BaCaN12 (space group Pm) by TPSS (remark: doubtful: it includes the strain energy of another functional's geometry) → E$_{form}$ -0.07 eV per atom
TaNiCo4 (space group F-43m) by HSE06 → E$_{form}$ -0.03 eV per atom
Hf-Sn compound Hf$_{2}$Sn (space group Cmmm) by PBEsol → E$_{form}$ -0.37 eV per atom
Ta$_{2}$V$_{4}$AsP$_{5}$ (space group Cm) by r2SCAN → E$_{form}$ -0.86 eV per atom
La2Rh (space group Fm-3m) by HSE06 → E$_{form}$ -0.59 eV per atom
SnCSi$_{6}$ (space group P-42m) by PBEsol → E$_{form}$ 0.29 eV per atom
wolframite-type ScTaO$_{4}$ (space group P2/c) by LDA → E$_{form}$ -3.58 eV per atom
Ni-Cu-Al compound NiCu$_{3}$Al$_{4}$ (space group P4/mmm) by r²SCAN+rVV10 → E$_{form}$ -0.32 eV per atom
InGa$_{2}$Sb$_{2}$As (space group Imm2) by LDA → E$_{form}$ -0.16 eV per atom
vanadium ruthenium cobalt silicide VRuCoSi$_{3}$ (space group R3m) by r2SCAN → E$_{form}$ -0.33 eV per atom
W2Pt3 (space group I4/mmm) by LDA → E$_{form}$ -0.28 eV per atom
Sr-Mg-Zn-Al compound SrMgZn$_{2}$Al$_{2}$ (space group P-3m1) by GAM (remark: doubtful: it relaxed to a cell whose proportions differ from the given one's by over 8%) → E$_{form}$ 0.18 eV per atom
Lu-Sn compound Lu$_{2}$Sn (space group P6$_{3}$/mmc) by optB88-vdW (remark: doubtful: it includes the strain energy of another functional's geometry) → E$_{form}$ -0.46 eV per atom
La-Y-Au-Ag compound La$_{5}$YAu$_{4}$Ag$_{2}$ (space group I4mm) by LDA (remark: doubtful: it includes the strain energy of another functional's geometry) → E$_{form}$ -0.56 eV per atom
Sc2MnAgC (space group P4/mmm) by r2SCAN → E$_{form}$ -0.47 eV per atom
Ag-Cu compound AgCu$_{4}$ (space group I4/m) by PET-OMAD-S (machine-learned potential) → E$_{form}$ 0.06 eV per atom